formation of Sc(N(CH3)2)2(SiH3) and HN(CH3)2 from Sc(N(CH3)2)3 and SiH4 in the gas phase
functional: ωB97X-D3(BJ)
interatomic distance R(Sc-Si) of the newly created bond in the first product: 2.76 Å
Mayer bond order of the first product's new scandium–silicon bond: 0.84
Hirshfeld charge q(Sc) in the first product: 0.63 e
r_H–N (new bond in product 2): 1.01 Å
Mayer bond order of the second product's new hydrogen–nitrogen bond: 0.98